At the HISS level, a Si dangling bond back-bonded to three N atoms near the Si3N4/GaN(1-100) interface (in the amorphous Si3N4, 4.5 Å away from interface 1) (remark: one site in one model; the same calculation in HSE06 missed its lab check) shows a Hubbard U of the defect level, U_eff, with q = 0 as the middle charge state of 0.18 eV.
At the TASK level, S replacing O near the interface of amorphous Al2O3 on a single MoS2 layer (distance to interface 1 = 6.6 Å, in a-Al2O3, Al coordination number 3) (remark: one site in one model; includes a wider rearrangement of the stack; the same calculation in HSE06 missed its lab check) shows a Hubbard U of the defect level, U_eff, with q = +1 as the middle charge state of -2.68 eV.